{"formula": "BLaNRu(110) surface", "sg": "No. 129", "case": "outermost layer half a plane of Ru, subsurface LaBN", "xc": "r2SCAN", "tensile surface stress averaged over directions [N/m]": 1.9}
{"formula": "Ba6Bi3O", "sg": "Cmc21", "case": "(110) surface, ending in Ba over Bi and Ba", "xc": "r2SCAN+rVV10", "tensile surface stress averaged over directions [N/m]": 0.4}